{"compound": "gas-phase reaction AlH2(OiPr) → AlH2(OH) + propene", "method": "CCSD(T)//PBE0-D3(BJ)", "remark": "not checked against measurements", "298 K reaction enthalpy [kJ mol⁻¹]": 53.1}
{"compound": "substitutional Si on the Al site at the Σ5 (210)[001] symmetric tilt grain boundary in L1₂-ordered Al3Sc", "system": "Γ = 1/1.12 atoms/nm²", "method": "GGA-PBEsol", "remark": "not checked against measurements", "Rice-Wang strengthening energy per solute atom (positive = strengthening, negative = embrittling), solute in its most stable site on either fracture surface [eV]": -0.18}
{"compound": "gaseous WCl2", "system": "name: tungsten dichloride", "method": "ωB97M-V without VV10//ωB97X-D3(BJ)", "remark": "a ground state's spin is unsure", "permanent electric dipole moment [D]": 1.59}
{"compound": "COH adsorbed on Si-terminated IrSi(011) (axes b < a < c)", "method": "r²SCAN+rVV10//rev-vdW-DF2", "remark": "the same calculation in rev-vdW-DF2 missed its lab check", "formation energy taking CH4(g), H2O(g) and H2(g) as reference states [eV]": 2.09}
{"compound": "gaseous IrHCl", "system": "name: chlorohydridoiridium", "method": "PBE0-D3(BJ)//ωB97X-D3(BJ)", "remark": "not checked against measurements", "vertical ionisation energy (VIE) [eV]": 9.08, "adiabatic IP [eV]": 8.97, "adiabatic electron affinity (EA_a) [eV]": 2.60, "vertical photodetachment energy of the anion [eV]": 2.91}
{"compound": "As1 Ga1", "space_group": "F-43m, #216", "system": "C_As at the perfect screw dislocation, Burgers vector 1/2⟨110⟩, line along ⟨110⟩, core structure: glide set, reconstructed with a double period, one defect per 16.0 Å of line", "method": "r2SCAN meta-GGA", "shortest interatomic distance to C at the core in charge state -1 [Å]": 2, "Löwdin Q(C), core site, charge state -1 [e]": -0.76, "distance of the lowest-energy site from the dislocation core centre, charge state -1 [Å]": 4.1, "excess Voronoi volume of its most stable site in the clean dislocation core, for charge state -1 [%]": -3.6}
{"compound": "gaseous AlCl3(SMe2)", "system": "name: trichloro(dimethyl sulfide)aluminium", "method": "CCSD(T)//ωB97X-D3(BJ)", "remark": "not checked against measurements", "vertical ionisation energy (VIE) [eV]": 10.85, "adiabatic IP (cation fragments into a weakly bound complex) [eV]": 9.54, "EA (adiabatic, anion made up of loosely associated fragments) [eV]": 1.18, "E(neutral) − E(anion) at the optimised anion geometry (weakly bound fragments) [eV]": 4.98}
{"compound": "V_O + 2 H near the a-SiO2/a-InGaZnO4 interface", "system": "in the amorphous InGaZnO4, 0.8 Å away from interface 1", "method": "HSE06 hybrid DFT", "remark": "one site in one model; shallow levels aren't counted; the passivant doesn't stay bonded at the defect; includes a wider rearrangement of the stack; its depth differs with its charge", "stable charge q between the valence and conduction band edges of a-InGaZnO4 [e]": 4}
{"compound": "clean (111) facet of Cu", "system": "tetrakis(dimethylamido)hafnium adsorbed on a full inhibitor layer of butylamine (bound by BuNH2 → C4H10N* + ½ H2; 6.1 per nm²), supercell area of 1.48 nm²", "method": "r²SCAN+rVV10", "minimum distance between hydrogen atoms of the molecule and hydrogen atoms of the inhibitors [Å]": 2.32, "height of the precursor's Hf relative to the undisturbed layer's topmost non-H atom [Å]": 4.4, "total Bader charge of the adsorbed molecule [e]": 0.01}
{"compound": "electron-attachment-induced fragmentation of vapor-phase GeHF2Cl into GeHFCl⁻ and neutral F", "method": "ωB97M-V//ωB97X-D3(BJ)", "remark": "not checked against measurements", "minimum energy thermochemically required for the reaction at 0 K [eV]": 2.46}
{"compound": "H-adatom-decorated Zr_W in isolated 1L 2H-WS2", "method": "dielectric-dependent range-separated hybrid r²SCAN", "remark": "depends on the cell's size; the same atoms are lower as another defect; such values missed their lab check", "(0/1+) level relative to the valence band maximum [eV]": 0.18, "(0/1+) level's depth below the conduction band minimum [eV]": 2.75, "position of the +1/0 defect transition level relative to E_vac [eV]": -6.25}
{"compound": "rhombohedral LiNbO3", "space_group": "R3c, #161", "system": "zinc-on-lithium substitution", "method": "DD-RSH-CAM", "remark": "this method missed its lab check on levels", "zero-phonon line (ZPL) for hole capture at q = 0 [eV]": 5.27, "relaxation energy E_rel (hole capture, initial charge 0) [eV]": 0.99, "avg. phonon energy (h⁺ capture at q = 0) [meV]": 92, "Huang–Rhys factor S (lower bound, hole capture, q = 0)": 10.8, "classical hole capture barrier (q = 0) [eV]": 4.59, "emission maximum assuming radiative hole capture by a center of charge 0 [eV]": 4.27}
{"compound": "adsorbed NO on Al-terminated θ-CuAl2(001)", "method": "rev-vdW-DF2", "remark": "this method missed its lab check on binding energies; some starts fell apart, so it may be short-lived", "harmonic ΔG_ads at 200 °C, 10 Pa [eV]": -2.10, "harmonic ΔG_ads at 300 °C, 10 Pa [eV]": -1.84, "harmonic ΔG_ads at 400 °C, 10 Pa [eV]": -1.59}
{"compound": "amorphous Al2O3 with 7.2 OH per nm²", "system": "surface O atom (bonded to 2 H and Al; donating an H bond to Br; 0.1 Å below the adsorbate-free surface's top heavy atom) beside reacted HBr (split into Br (with no bond to the surface) and H (on O)), coverage 0.90 per nm²", "method": "r²SCAN+rVV10", "remark": "one small patch, and a learned potential made the glass; the surface is metastable, as it has a lower form; other products may be lower", "distance from O to its nearest bonded H neighbour [Å]": 0.97, "largest bond length d(O–H) [Å]": 1.02, "d_O-Al [Å]": 1.89, "H···acceptor distance of the hydrogen bond donated to Br [Å]": 2.03}
{"compound": "the reaction Ru(EtCp)(dmpd)* → Ru(EtCp)* + dmpd* on Ru(0001) precovered with 0.6 (EtCp) per nm²", "system": "1.59 nm² cell, dmpd: 2,4-dimethylpentadienyl", "method": "harmonic transition-state theory on rev-vdW-DF2", "remark": "this method missed its lab check on clean surfaces' barriers; only an estimate, as no saddle converged; may be too fast, as any rise to the separated fragments isn't counted", "log10 k_fwd (s⁻¹) at 200 °C": 6.2, "log10 k_fwd (s⁻¹) at 300 °C": 7.8, "log10 k_fwd (s⁻¹) at 400 °C": 8.8}
{"compound": "prereaction complex for MoO2Br2(g) + HOSiH2OSiH2OH(g) → MoO2(OSiH2OSiH2OH)Br(g) + HBr(g)", "system": "singlet; path: proton relay through the neighboring OH; second reactant: a molecular model of a pair of neighbouring silanols; surface modeled: silica", "method": "ωB97X-D3(BJ)", "molybdenum–bromine distance for the bond that the reaction cleaves [Å]": 2.52, "molybdenum-bromine bond order from Mayer analysis for the bond that the reaction breaks": 0.86, "hydrogen–oxygen distance for the bond that the reaction cleaves [Å]": 0.97, "hydrogen-oxygen bond order from Mayer analysis for the bond that the reaction breaks": 0.90, "Mo-O internuclear distance for the bond formed in going from reactants to products [Å]": 2.40, "bond order (Mayer) of the Mo–O bond formed on going from reactants to products": 0.22}
{"compound": "I3 O1 W1", "space_group": "Pnnm, #58", "method": "optB88-vdW//rev-vdW-DF2", "remark": "not checked against measurements; open d shells are described poorly without a U", "Gibbs free energy of formation at 200 °C in the harmonic approximation, from solid W, O2 gas at 1 bar and I2 gas at 1 bar [eV per atom]": -0.701, "Gibbs free energy of formation at 300 °C in the harmonic approximation, from solid W, O2 gas at 1 bar and I2 gas at 1 bar [eV per atom]": -0.636, "Gibbs free energy of formation at 400 °C in the harmonic approximation, from solid W, O2 gas at 1 bar and I2 gas at 1 bar [eV per atom]": -0.572}
{"compound": "Al8 Mo3", "space_group": "C2/m, #12", "system": "off-center N on the Mo site, Mo 2a site, β = 101°", "method": "LAK + defect scattering theory", "remark": "not checked against measurements; only the initial slope, as a whole at.% may add far less; may not be converged with the cell's size; a host atom left its site as it relaxed", "average residual resistivity per at.% over crystal directions, dilute limit [μΩ cm per at.%]": 2280}
{"compound": "amorphous WO3 with 4.1 OH per nm² (a model of tungsten's native oxide)", "system": "reaction O-H* + Ru(EtCp)2 → O-Ru(EtCp)* + EtCpH (Ru(EtCp)2 = bis(ethylcyclopentadienyl)ruthenium) at a full inhibitor layer of trimethoxy(propyl)silane (bound by Si(nPr)(OMe)3 + H* → SiC5H13O2* + CH4O; 2.0 per nm²), 1.46 nm² cell, gas at 10 Pa", "method": "transition-state theory on optB88-vdW//r²SCAN+rVV10", "remark": "not checked against measurements; a surface atom is drawn up, over an unknown barrier; no saddle was found; one patch of a glass that a learned potential made; the products lie above the transition state; with estimated vibrations", "log10 γ (γ = reaction probability per collision) at 250 °C": -25.1}
{"compound": "silicon-doped HfO2 in the polar Pca2_1 phase, Si on 6.25% of cation sites", "system": "(001) film with ε_xx = ε_yy = -2% in the film plane, one Hf30Si2O64 SQS supercell, all polar units switched together via the tetragonal phase", "method": "r²SCAN+rVV10", "remark": "the tetragonal structure is distorted", "anion switching displacement relative to the cations (mean) [Å]": 0.528, "effective charge per anion over the polarization reversal path [e]": -1.98}
{"compound": "conversion of adsorbed MoO2I2 and adsorbed hydrogen into adsorbed MoO2I and adsorbed HI on Mo(110)", "method": "harmonic transition-state theory on optB88-vdW//rev-vdW-DF2", "remark": "the same calculation in rev-vdW-DF2 missed its lab check on barriers; no saddle, and the path may rise further", "log10 of the site-normalized forward rate constant in s⁻¹ at unit coverages, 200 °C": -10.3, "log10 of the site-normalized forward rate constant in s⁻¹ at unit coverages, 300 °C": -6.1, "log10 of the site-normalized forward rate constant in s⁻¹ at unit coverages, 400 °C": -3.1}
{"compound": "3-atom In cluster on the W(110) surface", "system": "adsorption only, no surface reaction", "method": "RPBE", "remark": "the same calculation in r2SCAN+rVV10 missed its lab check", "energy of the heaped or upright form less the flat-lying form [eV]": 0.95}
{"compound": "the gas-phase dissociation VO(NH2)⁻ → V(NH2) + O⁻", "method": "ωB97M-V//ωB97X-D3(BJ)", "remark": "not checked against measurements; unsure, as CCSD(T) disagrees", "dissociation energy at 0 K [eV]": 5.87}
{"compound": "gas-phase reaction Ru(EtCp)(dmpd) → Ru(cyclo[C(CH2)CHCHCHCH])(dmpd) + CH3", "system": "dmpd: 2,4-dimethylpentadienyl", "method": "ωB97M-V//PBE0-D3(BJ)", "remark": "not checked against measurements", "ΔH_r(T = 298 K) [kJ mol⁻¹]": 343.2}
{"compound": "Si0.5Ge0.5(100)-(2×1), with one H on each dimer atom", "system": "etch step (*Si)2(*SiH)GeH + HF(g) → (*Si)2GeHF + *SiH2 (HF breaking the Ge-Si dimer bond), at a site where one Ge atom starts bonded to H at 1.54, Si at 2.40, Si at 2.41, Si at 2.44 Å, 1.22 nm² cell", "method": "transition-state theory on r²SCAN+rVV10", "remark": "this method missed its lab check on barriers; one random arrangement of the alloy", "base-10 logarithm of the forward rate per unoccupied site in s⁻¹, from the gas at 1 Torr, 25 °C": -19.5, "base-10 logarithm of the forward rate per unoccupied site in s⁻¹, from the gas at 1 Torr, 250 °C": -9.7, "base-10 logarithm of the forward rate per unoccupied site in s⁻¹, from the gas at 1 Torr, 600 °C": -4.3, "base-10 logarithm of the forward rate constant in s⁻¹ at 25 °C, with the adsorbed state as the initial state": -13.2}
{"compound": "Cl⁻ production by DEA to gas-phase SnCl2Br with SnClBr as the neutral fragment", "method": "ωB97M-V//ωB97X-D3(BJ)", "remark": "not checked against measurements", "minimum energy thermochemically required for the reaction at 0 K [eV]": -1.68}
{"compound": "amorphous InGaZnO_x (In/Ga/Zn molar ratio 2/1/1)", "system": "O atom (bonded to 4 In; 2.61 Å from the defect) at an O vacancy holding two H (charge 0; as two H on metals; the missing O was bonded to 3 In and 1 Zn; nearest metals In at 2.0 Å, In at 2.2 Å, In at 2.3 Å, Zn at 3.1 Å and Ga at 3.6 Å)", "method": "HSE06 on r²SCAN geometries", "remark": "such values missed their lab check; a learned potential made the glass; the sign means little, as η is near 1", "¹⁷O C_Q [MHz]": 3.55}
{"compound": "neutral H atom interacting with a neutral K atom in vacuum", "system": "spin-polarized (unrestricted), lowest state found", "method": "scalar-relativistic r²SCAN", "remark": "spin-contaminated, so the true ground state's may differ", "net number of unpaired spins at a separation of 0.1 Å": 0.00, "net number of unpaired spins at a separation of 0.125 Å": 0.00, "net number of unpaired spins at a separation of 0.15 Å": 0.00, "net number of unpaired spins at a separation of 0.3 Å": 0.00, "net number of unpaired spins at a separation of 0.35 Å": 0.00, "net number of unpaired spins at a separation of 0.5 Å": 0.00}
{"compound": "titanium-doped ZrO2 in the polar Pca2_1 phase, Ti on 12.5% of cation sites", "system": "Zr28Ti4O64 SQS (one configuration), (111) film, in-plane strain -2% biaxial, single domain, long axis labelled 1, polarization axis labelled 3 with its sense taken from the fluorite parent", "method": "r²SCAN+rVV10", "remark": "not checked against measurements", "out-of-plane d33,f of a substrate-clamped film [pm/V]": -3.93}
{"compound": "180° DW on (010) in o-HfO2 (Pca21)", "system": "with the tetragonal pattern reversed and the polar layers shifted by half a cell, at -3% biaxial strain across the polar axis", "method": "GGA-PBEsol", "remark": "not checked against measurements", "areal energy density of the domain wall [mJ/m²]": 287.1, "barrier to translate the whole wall by one step with each O remaining in its original cation tetrahedron [mJ/m²]": 384.3, "change in polarization across the wall, with oxygen staying in its cation tetrahedron [μC cm⁻²]": 127.2}
{"compound": "TiN(111) terminated by a full O overlayer where the next N plane would sit, with one H per three O", "system": "reaction O-H* + RuO4 → O* and (RuO4·H)*, 0.93 nm² supercell, gas pressure 10 Pa", "method": "transition-state theory on rev-vdW-DF2//r²SCAN+rVV10", "remark": "this method missed its lab check on sticking probabilities; includes a rearrangement of the surface", "base-10 logarithm of the per-site net rate in s⁻¹ at 150 °C, assuming no competing reactions": 4.3, "base-10 logarithm of the per-site net rate in s⁻¹ at 250 °C, assuming no competing reactions": 4.3, "base-10 logarithm of the per-site net rate in s⁻¹ at 350 °C, assuming no competing reactions": 4.2, "base-10 logarithm of the per-site net rate in s⁻¹ at 450 °C, assuming no competing reactions": 4.2}
{"compound": "a-SiOₓ (x = 1.75, Si40O70 model)", "system": "reaction Si-O + H2O → Si-OH + H-O of one molecule with one Si-O bond, in the activated complex for reaction at Si in 4-fold O coordination, cleaving a typical 1.63 Å bond to O that links 2 Si at an angle of 139°", "method": "r²SCAN+rVV10", "remark": "the glass is a bond-switching model; the highest of 2 saddles; a higher saddle may lie on the way", "Bader charge on the attacked Si atom [e]": 3.23, "q_Bader(leaving O) [e]": -1.50, "Bader charge of the oxygen from the molecule [e]": -1.45, "AIM charge on the hydrogen atom being transferred [e]": 0.68}